Computed values

| Formula | Symmetry | Functional | Static dielectric constant used in AMSET | Effective polar phonon frequency in energy units [meV] |
|---|---|---|---|---|
| Ba2ZnAs2 | Ibam | phonons at Γ and the response to a field (r²SCAN) | 20.5 | 20 |